First-principles data

r2SCAN+D3(BJ) run on VSn2S6 (C2/m) finished: a-axis lattice constant = 13.13 Å, unit cell dimension b = 3.540 Å, lattice constant c = 8.616 Å, ρ_calc = 4.126 g/cm3, nearest-neighbor distance averaged over all atoms = 2.468 Å, β (conventional cell) = 105.0 deg
HSE run on Sb₂SO₅ (Cm), pressure: 5 GPa finished: a-axis lattice constant = 6.272 Å, unit cell dimension b = 5.748 Å, lattice constant c = 6.440 Å, ρ_calc = 5.398 g/cm3, nearest-neighbor distance averaged over all atoms = 1.753 Å, Sb-site bond distance averaged over the first neighbor shell = 2.356 Å
r²SCAN run on Ti2Co2In (P4/mbm) finished: a-axis lattice constant = 7.019 Å, lattice constant c = 2.932 Å, ρ_calc = 7.550 g/cm3, nearest-neighbor distance averaged over all atoms = 2.564 Å
HSE run on MgCd₅Se₃Te₃ (Pm) finished: a-axis lattice constant = 7.739 Å, unit cell dimension b = 4.475 Å, lattice constant c = 10.97 Å, ρ_calc = 5.273 g/cm3, nearest-neighbor distance averaged over all atoms = 2.704 Å, β (conventional cell) = 90.03 deg
r²SCAN run on In₄Al₂N₃As₃ (P3m1) finished: a-axis lattice constant = 3.791 Å, lattice constant c = 18.96 Å, ρ_calc = 5.491 g/cm3, nearest-neighbor distance averaged over all atoms = 2.218 Å, distance from nitrogen to the closest atom in its first coordination shell = 1.841 Å, longest N–X distance (X = first-shell neighbor) = 2.267 Å
HSE run on Mg3Hg2STe4 (R3m), +1% uniaxial strain along [1-100] finished: a-axis lattice constant = 4.525 Å, lattice constant c = 54.95 Å, ρ_calc = 5.235 g/cm3, nearest-neighbor distance averaged over all atoms = 2.727 Å, distance from tellurium to the closest atom in its first coordination shell = 2.766 Å, longest Te–X distance (X = first-shell neighbor) = 2.832 Å
HSE run on Pb₂ScBiO₆ (R3̄), +1.5% strain applied along the [0001] axis finished: a-axis lattice constant = 5.836 Å, lattice constant c = 14.47 Å, ρ_calc = 8.924 g/cm3, nearest-neighbor distance averaged over all atoms = 2.189 Å, distance from scandium to the closest atom in its first coordination shell = 2.115 Å, longest Sc–X distance (X = first-shell neighbor) = 2.115 Å
HSE run on GeSi₅ (P2/c), (001) in-plane biaxial strain of +2% finished: a-axis lattice constant = 5.585 Å, unit cell dimension b = 5.585 Å, lattice constant c = 8.560 Å, ρ_calc = 2.803 g/cm3, nearest-neighbor distance averaged over all atoms = 2.383 Å, distance from germanium to the closest atom in its first coordination shell = 2.416 Å